DFT results

Task: estimate the DFT-r2SCAN result for Zn2Cr7SbSe2S6 in P-31m.
Answer: ΔHf -0.65 eV/atom

Task: estimate the r²SCAN+U result for YCuO3 in Pbcm.
Answer: ΔHf -2.31 eV/atom

Q: What does DFT-r2SCAN give for tetragonal MnFe5RhPt intermetallic in P4mm?
A: The ΔHf is -0.22 eV/atom.

Q: What does DFT-PBEsol give for cubic scandium magnesium oxide (Sc6Mg2O) in Fm-3m?
A: The ΔHf is -0.69 eV/atom.